Simulation summary

crystal  case  functional  remark  standard deviation over atoms of the initial-state In 1s shift [eV]  lowest initial-state In 1s binding-energy shift (relative to their mean) [eV]  highest initial-state In 1s binding-energy shift (relative to their mean) [eV]
amorphous In-Zn oxide (In:Zn = 2:1)  48 In atoms, defect-free, quenched sample 8  r2SCAN  not checked against measurements; a learned potential made the glass  0.28  -0.76  0.65
a-In–Ga–Zn–O with cation ratio In:Ga:Zn = 1:1:4  12 In atoms, defect-free, quenched sample 6  r2SCAN  not checked against measurements; a learned potential made the glass  0.23  -0.49  0.35